Within r2SCAN+U, Co2PtCl6 (space group P-3m1) (remark: the magnetic order is undecided) is found to have a total magnetic moment per atom of 0.44 Bohr magnetons per atom.
MnCo2Zn (space group Fm-3m) was studied in r2SCAN, where its total magnetic moment per atom equals 0.00 Bohr magnetons per atom.
Within r2SCAN, Mn2FeZn (space group I-4m2) is found to have a total magnetic moment per atom of 0.47 Bohr magnetons per atom.
LiSr2Rh3 (space group R-3m) was studied in PBEsol (remark: the magnetic order is undecided), where its total magnetic moment per atom equals 0.00 Bohr magnetons per atom.